Simulation summary

| Formula | Symmetry | Method | Bulk elastic modulus [GPa] |
|---|---|---|---|
| tetragonal MnCo5Ga4 | P4/mmm | MACE-MPA-0 (machine-learned potential) | 172 |